Calculated properties

When the (100) surface plane of BrCl5Cs2Ge (I4mm) (7.3 Å thick film) is calculated with PBEsol, the surface energy per unit area is 0.1 J/m².
When the (11-20) surface of Ni2CuIn2 (P3m1) (4.2 Å film) is calculated with r²SCAN, the surface energy per unit area is 1.1 J/m².